First-principles data

Within DFT (LDA), CuO (space group P4₂/mmc, No. 131) is found to have a density of states within about 0.2 eV of the Fermi energy of 0.544 states/eV per atom and a ⟨vF⟩ of 3.029 10⁵ m/s.
HfGe (space group Fm-3m) was studied in SevenNet-0 (machine-learned potential), where its bulk modulus B equals 106 GPa.
PbTiN₂ (space group R3̄m, No. 166) was studied in DFT-PBE, where its V/N equals 13 Å³/atom.
KLiTa₂O₆ (space group R3, No. 146) was studied in DFT-PBE, where its hole effective mass (harmonic mean over directions) equals 1.658 m_e.
Within DFT (r2SCAN), cubic perovskite LaFeO₃ (remark: doubtful) is found to have a largest local magnetic moment (spin contribution) of 3.720 μ_B. Experiment gives LaFeO3 (Pnma) an ordered moment of 4.6 μB (for Fe).
A sheet of GeSe₂ was studied in DFT (r2SCAN), where its ionization potential equals 5.9 eV.
Sr6FeIr2O12 (space group C2/m) was studied in PBE+U, where its largest local magnetic moment (spin contribution) equals 4.240 μ_B.
Within DFT-PBEsol, FeAl2O4 (space group Fd-3m) (+2.25% biaxial strain in the (001) plane, other dimensions held) is found to have a largest local magnetic moment (spin contribution) of 3.477 μ_B, an E(ε) − E(0) of 12.17 meV/atom and a mean in-plane stress (negative in compression) of 8.953 GPa.
Within DFT-PBE, PbSi₇ (space group I4̄2m, No. 121) is found to have a C44 of 61.53 GPa, a Hill-averaged Poisson ratio of 0.224, a polycrystalline longitudinal elastic wave velocity vl of 6.175 km s⁻¹, a transverse elastic wave velocity in the polycrystal of 3.682 km s⁻¹ and a θD from the mean sound velocity of 430.3 K.
HfTiO4 (space group R-3m) was studied in hybrid DFT (HSE06), where its computed energy gap equals 3.0 eV. Experiment gives HfTiO4 (orthorhombic, Pbcn) an optical gap of 3.42 eV (film, annealed, indirect allowed transition, XPS Hf:Ti 0.38:0.62, optical absorption).
Within SevenNet-l3i5 (machine-learned potential), TiSi₂O₆ (space group C222, No. 21) is found to have a V/N of 16 Å³/atom.
Within DFT-PBE, SrFe₂HfO₆ (space group R32, No. 155) is found to have a net magnetization of 0.6 μB/atom.
Within DFT-PBE, NaMnAs (space group P4/nmm, No. 129) (on the lattice of NaMnP) is found to have a net magnetization of 0.5 μB/atom.
Within WC, HfZrO4 (space group P-4m2) (-0.8% uniaxial strain along [110]) is found to have an electron effective mass m* of 0.87 m_e.
Within LAK, karrooite (MgTi₂O₅) (space group Cmcm, No. 63) is found to have a computed smallest direct gap of 3.407 eV. Measurements on it find a band gap of 3.6 eV (298 K).
Within DFT-PBEsol, FeSeO₄ (space group Cmcm, No. 63) (remark: not the ground state) is found to have a formation energy from the elements of -0.9 eV atom⁻¹.
Within DFT-PBEsol, B₃Al₂Sb₅ (space group Imm2, No. 44) is found to have a formation energy from the elements of 0.3 eV atom⁻¹.
Li₃Ag (space group Fm3̄m, No. 225) (+1.6% biaxial strain in the (001) plane) was studied in DFT (r2SCAN) (remark: without LO-TO splitting), where its top zone-centre optical mode equals 362 1/cm.
TiGe₃O₈ (space group C2/m, No. 12) (+2% biaxial strain in the (010) plane, other dimensions held) was studied in rigid-ion Morse (force field), where its E(ε) − E(0) equals 13.03 meV/atom and its mean in-plane stress (negative in compression) equals 10.12 GPa.
RuRhCo2Al4 (space group Pmm2) was studied in DFT-PBEsol, where its formation energy from the elements equals -0.8 eV atom⁻¹.
TaNb₂C₃ (space group Immm, No. 71) (+2% biaxial strain in the (001) plane) was studied in DFT (LDA), where its softest optical mode frequency at q = 0 (negative if unstable) equals 136.1 1/cm.
Within DFT (r2SCAN), a sheet of InNbS3 (+1.5% biaxial strain in its plane) (remark: doubtful) is found to have a workfunction of 4.2 eV.
TlInSSe (space group P4/mmm, No. 123) (at 1 GPa) was studied in PET-OMAD-S (machine-learned potential), where its V/N equals 24 Å³/atom.
antiperovskite Ca₃SnO (space group Pm3̄m, No. 221) (+2.25% shear strain between [001] and [110]) was studied in r²SCAN+rVV10 (remark: doubtful: the gap is so narrow that the bands may be crossed or inverted), where its computed energy gap equals 0.1 eV.